DFT results

Crystal & Symmetry & Case & Functional & Valence band maximum below the vacuum level [eV] \\
\hline
rhombohedral Ba$_2$AuO$_2$Br (11$\bar{2}$0) & R$\bar{3}$m, no. 166 & 6.4 Å thin film & r2SCAN meta-GGA & 3.60 \\
cubic Ba$_2$CaWO$_6$ (110) & - & 5.9 Å thin film & r2SCAN meta-GGA & 5.07 \\